With r²SCAN, we obtain for a Sc-for-Al substitution in zinc-blende AlN (1 in 27) a unit-cell parameter a of 4.389 Å, an average distance from the impurity site to the 4 nearest atoms of 2.036 Å and a relative change in volume per atom of 1.334 %.

Calculations on TiIn<sub>3</sub>O<sub>6</sub> (space group R3) with HSE06 yield a highest spin moment of any atom of 0.296 Bohr magnetons.

With r²SCAN, we obtain for MgZn2Si2GeP6 (space group Cm) an E<sub>mix</sub> (ref. Mg<sub>3</sub>Si<sub>2</sub>GeP<sub>6</sub> and Zn<sub>3</sub>Si<sub>2</sub>GeP<sub>6</sub>, both P31m) of 5.068 meV per atom.

With PET-OMAD-S (machine-learned potential), we obtain for Mg4Zn2S3Te3 (space group Cm) a formation enthalpy of -0.89 eV atom⁻¹.

Calculations on ordered Mg<sub>0.4</sub>Zn<sub>0.6</sub>S<sub>0.6</sub>Se<sub>0.4</sub> (space group R3m) with SevenNet-0 (machine-learned potential) yield a volume per atom of 22.7 A^3/atom.

With LDA, we obtain for the CoAl<sub>2</sub>(11-20) surface (space group P-3m1) (4.1 Å film) a magnetic moment of 0.27 μB/atom.

With PBE, we obtain for Mg substituting for In in InAg3O2 (space group R-3m) (1 in 4) a ΔE<sub>sub</sub> of -1.67 eV.

Calculations on PdSeS (space group P21/c) with RPBE yield a N(E) within ~0.4 eV of E<sub>F</sub> of 0.225 states/eV per atom.

With PBEsol, we obtain for the gamma-Ni(110) surface (7.3 Å film) a magnetic moment of 0.68 μB/atom.

With PBE, we obtain for a N-for-O substitution (next to 4 Al) in Al<sub>4</sub>SnO<sub>8</sub> (space group C2/m) (1 in 24) a net spin magnetisation per cell of 1 Bohr magnetons and a highest spin moment of any atom of 0.716 Bohr magnetons.

With PBEsol+D3(BJ), we obtain for LiBiO<sub>3</sub> (space group R-3) a computed electronic band gap of 1.31 eV. Experiment gives LiBiO3 (Pccn) an optical gap of 1.7 eV (diffuse reflectance).

Calculations on Hf substituting for Y in YAgF4 (space group R-3m) (1 in 4) with LDA (remark: doubtful: it includes the strain energy of another functional's geometry) yield a ΔE<sub>sub</sub> of 2.68 eV.